Simulation summary

[r²SCAN ΔSCF on r²SCAN+rVV10 geometries] RuAl(110) (clean surface), Ru atom (bonded to 7 C, and to 2 Al and 2 Ru of the surface) of intact adsorbed Ru(EtCp)2, surface coverage 1.00 nm⁻² (remark: its lab check passed, but had no case like this; partly dissociated, with a bond stretched by over 18%; at best metastable, as a reacted form is lower; less sure for a transition metal in a compound): XPS chemical shift of Ru 3d5/2 from the substrate component = 1.01 eV, initial-state contribution to the Ru 3d5/2 core-level shift relative to the substrate peak = 1.03 eV, final-state contribution to the Ru 3d5/2 core-level shift relative to the substrate peak = -0.02 eV
[r²SCAN ΔSCF on r²SCAN+rVV10 geometries] hydroxylated α-cristobalite SiO₂(101) (single silanols, 4.9 OH/nm²), Ru atom (in H3N2Ru; bonded to 2 N, and to 2 O of the surface) of the adsorbed product of the step O-Ru(C5H5)* + N2H4 → O-Ru(NHNH2)* + CpH (earlier: RuCp2 binds at O-H and loses Cp as CpH), surface coverage 0.61 nm⁻² (remark: not checked against measurements; the product may have lower forms; about the mean of a spin-split line; less sure for a transition metal in a compound): core-level Ru 3d5/2 binding-energy shift (relative to Ru bonded to 10 C in gaseous RuCp2) = 1.21 eV, initial-state part of the Ru 3d5/2 shift (relative to Ru bonded to 10 C in gaseous RuCp2) = 0.98 eV, final-state (screening) part of the Ru 3d5/2 shift (relative to Ru bonded to 10 C in gaseous RuCp2) = 0.23 eV
[r²SCAN ΔSCF on r²SCAN+rVV10 geometries] Ru(0001) fully covered with fcc-site H, Ru atom (bonded to 4 O) of intact adsorbed RuO4, surface coverage 0.99 nm⁻² (remark: not checked against measurements; at best metastable, as a reacted form is lower; less sure for a transition metal in a compound): Ru 3d5/2 BE shift from Ru with 4 bonded O neighbors in RuO₄ vapor (WF of the adsorbate-free surface added) = -7.16 eV, Ru 3d5/2 BE shift due to initial-state effects, relative to Ru with bonds to 4 O in RuO₄ vapor, with the adsorbate-free surface's WF added = -2.84 eV, Ru 3d5/2 binding-energy shift due to final-state effects, relative to ruthenium bonded to 4 oxygen atoms in gaseous RuO₄, after adding the work function of the surface without adsorbates = -4.32 eV
[PBEsol ΔSCF on r²SCAN+rVV10 geometries] Mo(110)-(2×1) with 0.5 ML of O in threefold hollow sites, Ru atom (in C8H10O2Ru; bonded to 6 C, and to O and 2 Mo of the surface) of reacted tricarbonyl(2,3-dimethylbutadiene)ruthenium (split into C8H10O2Ru (on Mo and O) and CO (on Mo)), surface coverage 0.89 nm⁻² (remark: not checked against measurements; other products may be lower; less sure for a transition metal in a compound): core-level Ru 3d5/2 binding-energy shift (relative to Ru bonded to 7 C in gaseous Ru(dmbd)(CO)3, after adding the adsorbate-free surface's work function) = -1.52 eV